Crystal & Symmetry & System & Functional & Remark & Substitution energy E$_{sub}$ [eV] \\
\hline
Al$_2$Ga$_2$N$_3$P & R3m & Sc substitutional on Al (3-fold site), 1-in-8 replacement & r2SCAN meta-GGA & - & -0.85 \\
wurtzite-stannite HgCu$_2$SiS$_4$ & - & C substitutional on S (site 1 of 3), 1-in-16 replacement & MS-PBEl & doubtful: it includes the strain energy of another functional's geometry & 3.32 \\
ordered Mg$_{0.5}$Cd$_{0.25}$Hg$_{0.25}$Te & I$\bar{4}$ & As substitutional on Te, 1-in-16 replacement & WC & doubtful: it includes the strain energy of another functional's geometry & 1.47 \\
NiIrV$_6$ & Pm$\bar{3}$ & Co substitutional on Ir, 1-in-4 replacement & GAM & - & 1.28 \\
chalcopyrite InAgTe$_2$ & - & Rh substitutional on Ag, 1-in-10 replacement & MACE-MPA-0 (machine-learned potential) & - & 0.78 \\
AlPd$_3$Pt$_4$ & C2/m & Tl substitutional on Al, 1-in-4 replacement & PET-OMat-S (machine-learned potential) & - & 2.83 \\
ordered Mg$_{0.5}$Zn$_{0.5}$La$_2$ & P4/mmm & Al substitutional on Mg, 1-in-4 replacement & r2SCAN meta-GGA & - & -0.51 \\
D019 Co$_3$Mo & P6$_3$/mmc & Bi substitutional on Co, 1-in-18 replacement & GGA-PBEsol & - & 3.24 \\
PtTi$_3$ & Pm$\bar{3}$n & Al substitutional on Ti, 1-in-24 replacement & HSE06 hybrid DFT & - & -0.33 \\
Cu$_4$O$_3$ & I4$_1$/amd & Cr substitutional on Cu (2-fold site), 1-in-16 replacement & r2SCAN meta-GGA & - & -0.26 \\
ordered Cd$_{0.5}$Zn$_{0.5}$S$_{0.75}$Te$_{0.25}$ & R3m & Se substitutional on Te, 1-in-4 replacement & r2SCAN+D3(BJ)-ATM+SOC & - & -0.86 \\
TaRuPd2 & P4/mmm & Hf substituting for Ta, 1 in 8 & GGA-PBEsol & - & -0.85 \\
Zr$_2$Al$_4$C$_5$ & R$\bar{3}$m & Ag substitutional on Zr, 1-in-6 replacement & r2SCAN meta-GGA & - & 7.00 \\
Ga$_2$AgRhLa & Cmme & Li substitutional on Ag, 1-in-6 replacement & SevenNet-l3i5 (machine-learned potential) & - & -0.05 \\
Cu$_2$SrO$_4$ & I4$_1$/a & Pt substitutional on Cu, 1-in-8 replacement & TM & doubtful: it includes the strain energy of another functional's geometry & 0.20 \\
Al$_2$MnTi & P4/mmm & Re substitutional on Mn, 1-in-8 replacement & GGA-PBEsol & - & 0.58 \\
Ga7P4As3 & Cm & Ge substituting for As (site 2 of 3), 1 in 9 & GGA-PBEsol & - & 1.18 \\
A15 W$_3$Si & Pm$\bar{3}$n & Zn substitutional on Si, 1-in-8 replacement & PET-OMAD-S (machine-learned potential) & - & 1.17 \\
IrY$_2$Si$_2$ & C2/m & Rh substitutional on Ir, 1-in-6 replacement & DFT-LDA & doubtful: it includes the strain energy of another functional's geometry & 0.00 \\
MoNaO$_2$ & P$\bar{1}$ & vanadium substitutional on Mo (site 2 of 2), 1-in-8 replacement & optPBE-vdW & doubtful: it includes the strain energy of another functional's geometry & -0.92 \\
ordered In$_{0.25}$Ga$_{0.75}$P & Amm2 & Cd substitutional on In, 1-in-4 replacement & GGA-PBEsol & - & 0.95 \\
ordered BeZn$_2$Se$_{0.5}$Te$_{2.5}$ & Cm & Al substitutional on Zn (site 4 of 4), 1-in-12 replacement & GGA-PBEsol & doubtful & 1.18 \\
Al$_2$Au$_8$Y & C2/m & La substitutional on Y, 1-in-4 replacement & BLYP & doubtful: it includes the strain energy of another functional's geometry & 0.07 \\
VTi$_3$Si$_8$ & C2 & Al substitutional on Si (site 5 of 6), 1-in-24 replacement & GGA-PBEsol & - & 0.16 \\